DFT results

Na8Cu5O10 (Cm), neutral Cu vacancy (site 2 of 3), 46-atom cell by EV93 -> density of states within about 0.4 eV of the Fermi energy 0.236 states/eV per atom, spin polarization near E$_{F}$ 43.95 %, net μ$_{spin}$ per cell 2.987 μ_B, maximum atom-resolved spin moment 0.319 μ_B